Computed values

| Crystal | Space group | System | Functional | Remark | Result |
|---|---|---|---|---|---|
| HfZrSe4 | P21/m | - | HSE06@PBE | - | calculated E$_g$ (direct) 1.134 eV |
| PdNi | - | (100) film, approximately 13 Å thick, {111} in cubic notation, with copper replacing the outermost palladium | PBEsol | - | average nearest-neighbor distance ⟨d$_{NN}$⟩ 2.483 angstrom; z$_{max}$ − z$_{min}$ of the atomic positions 10.54 angstrom; distance from a substituted site to the nearest host atom in the film 2.535 angstrom |
| Ag2As2S3TeSe2 | Cm | - | PBE | - | DOS within ~0.4 eV of E$_F$ 0.296 states/eV per atom |
| HfC | - | (001) film, ≈12 Å thick, Hf → V substitution at the outermost Hf sites | r2SCAN | doubtful | DOS within ~0.2 eV of E$_F$ 0.267 states/eV per atom |
| Cs$_2$SiF$_6$ | Fm$\bar{3}$m | (110) facet, film thickness 9.4 Å | r2SCAN | - | average nearest-neighbor distance ⟨d$_{NN}$⟩ 2.005 angstrom; distance between the top and bottom atomic planes of the slab 8.479 angstrom; minimum atomic pair distance r$_{min}$ 1.678 angstrom |
| HgIn | R$\bar{3}$m | $\mathrm{Si_{In}}$ center, 6.25% Si doping, +2.4% biaxial strain in the (0001) plane | AM05 | - | DOS within ~0.4 eV of E$_F$ 0.426 states/eV per atom |
| α-Ga2O3 | R-3c | (0001) surface, 4.5 Å film | MACE-MPA-0 (machine-learned potential) | - | specific surface energy 1.11 J/m2 |
| NaAgClBr | R3m | (11-20) surface, 6.1 Å film | PBEsol | - | specific surface energy 0.25 J/m2 |
| Co$_3$B | Pnma | (001) facet, film thickness 10.9 Å | PBEsol | - | work function φ 5.04 eV |
| As$_2$Te$_3$ | - | sheet | HSE06@PBE | - | calculated maximum gap around the Fermi energy 1.950 eV; calculated HOMO-LUMO gap 1.950 eV |
| TiWGa$_6$ | C2/m | - | PET-MAD-S 1.6 (machine-learned potential) | - | G$_{Hill}$ 69.28 GPa; modulus of elasticity (Hill average) 174.8 GPa; Poisson's ratio (Hill) 0.261; longitudinal sound speed in the polycrystalline material 4.872 km/s; polycrystalline shear wave velocity 2.769 km/s; Debye temperature Θ$_D$ from the average sound velocity 372.2 K |
| WMo | Pmm2 | (010) surface, 15.6 Å film | EAM (force field) | - | specific surface energy 2.39 J/m2 |
| Hf$_4$PdCd | C2/m | - | PET-MAD-S 1.6 (machine-learned potential) | without LO-TO splitting | maximum zone-center phonon frequency (no LO-TO splitting) 167 cm-1 |
| SnSSe | P3m1 | $\mathrm{Cl_{S}}$ center (site 2 of 2), 1/8 substitution | PET-OMat-S (machine-learned potential) | doubtful: it includes the strain energy of another functional's geometry | substitution energy -0.68 eV |
| rutile MoO$_2$ | - | (001) facet, film thickness 4.0 Å | LDA | - | average nearest-neighbor distance ⟨d$_{NN}$⟩ 1.898 angstrom; distance between the top and bottom atomic planes of the slab 2.499 angstrom |
| B2NAs | C2/m | (010) surface, 5.3 Å film | PBE+D3(BJ) | - | CBM depth below vacuum 4.79 eV |
| FeTeS | Pmn2$_1$ | - | revTPSS | - | calculated E$_g$ (direct) 0.582 eV |
| Li2AuGa | F-43m | (110) surface, 8.7 Å film | PET-MAD-S 1.6 (machine-learned potential) | - | specific surface energy 0.86 J/m2 |
| ordered KBr$_{0.5}$Cl$_{0.5}$ | P4/mmm | - | PBEsol | - | highest Gamma-point phonon wavenumber of the calculated cell 141.5 cm-1; ΔH$_{mix}$ relative to KCl (Fm$\bar{3}$m) and KBr (Fm$\bar{3}$m) 9.307 meV per atom |
| SnGe2STe2 | Cm | - | r2SCAN+SOC | doubtful: it includes the strain energy of another functional's geometry | enthalpy of formation -0.14 eV per atom |
| corundum-type In2O3 | R-3c | Sn substituting for In, 1 in 12 | PET-OMat-S (machine-learned potential) | - | substitution energy 0.31 eV |
| MgTiO3 | - | (0001) film, about 9 Å thick | rev-vdW-DF2 | - | ionization energy 4.59 eV |
| ordered GaP$_{0.8}$As$_{0.2}$ | R3m | (11$\bar{2}$0) facet, film thickness 3.9 Å | r2SCAN | doubtful: it includes the strain energy of another functional's geometry | specific surface energy 0.67 J/m2 |
| cubic K$_2$PtBr$_6$ | - | (111) facet, film thickness 6.1 Å | PBE | - | ionization energy 6.29 eV |
| CdZnSb$_3$I | Cc | - | PET-MAD-S 1.6+D3(BJ) (machine-learned potential) | - | B$_0$ 30 GPa |
| NaAgSc$_2$TeSe$_3$ | Pmmm | - | PET-MAD-S 1.6 (machine-learned potential) | - | G$_{Hill}$ 39.67 GPa; modulus of elasticity (Hill average) 102.0 GPa; highest Gamma-point phonon wavenumber of the calculated cell 276.5 cm-1; Poisson's ratio (Hill) 0.285; longitudinal sound speed in the polycrystalline material 4.985 km/s; polycrystalline shear wave velocity 2.732 km/s |
| Si$_3$H | P$\bar{3}$m1 | - | GLLB-SC | - | hole conductivity effective mass (directional harmonic mean) 0.332 m_0 |
| SnSb$_2$Te$_4$ | R$\bar{3}$m | sheet, 2-layer slab | rVV10 | - | average nearest-neighbor distance ⟨d$_{NN}$⟩ 3.117 angstrom; z$_{max}$ − z$_{min}$ of the atomic positions 25.30 angstrom; average interlayer spacing 14.04 angstrom |
| ordered Ba$_{0.5}$Sr$_{0.5}$TiO$_3$ | Pm | $\mathrm{O_{i}}^{0}$ center, 30-atom host supercell, chemical potentials taken from the elemental phases | PBE | doubtful: it includes the strain energy of another functional's geometry | defect formation enthalpy ΔH$_f$ 2.01 eV |
| ordered SnS$_{1.5}$Se$_{0.5}$ | Ima2 | $\mathrm{Fe_{Sn}}$ center (next to 5 S and 1 Se), 1/8 substitution | PBE | - | a 7.620 angstrom; unit-cell edge length b 10.52 angstrom; lattice parameter c 7.360 angstrom; average nearest-neighbor distance at the 6-coordinate dopant site 2.351 angstrom; volume change per atom -3.003 % |
| CrB$_2$ | - | (11-20) film, ≈7 Å thick, Cr → W substitution at the outermost Cr sites | PBE | - | calculated bandgap energy 0.00 eV |
| WMo$_2$ | Fmmm | (010) facet, film thickness 4.4 Å | PBE | - | DOS within ~0.2 eV of E$_F$ 1.030 states/eV per atom |